Calculated properties

A neutral Se-on-Te antisite defect (Se(Te)) in TiPtSe₃Te (P3m1) (24-atom supercell) was studied in vdW-DF, where its density of electronic states g(E) within roughly 0.4 eV on either side of the Fermi level equals 0.425 states/eV per atom.

Within r²SCAN, a neutral Al-on-vanadium antisite defect (Al(V)) in Ti₅VAlC₃ (R3m) (40-atom host supercell, chemical potentials taken from the elemental phases) (remark: doubtful) is found to have a defect formation energy of -1.9 eV.

A neutral O vacancy (next to 2 In and 1 Sb) in MoIn2SbO8 (Cmmm) (24-atom cell) was studied in r2SCAN+D3(BJ) (remark: not the ground state), where its net μ_spin per cell equals 2 μ_B and its largest on-site spin moment equals 0.559 μ_B.

Within r²SCAN, Mg3RhAg2 (P4/mmm) is found to have a density of electronic states g(E) within roughly 0.2 eV on either side of the Fermi level of 0.279 states/eV per atom.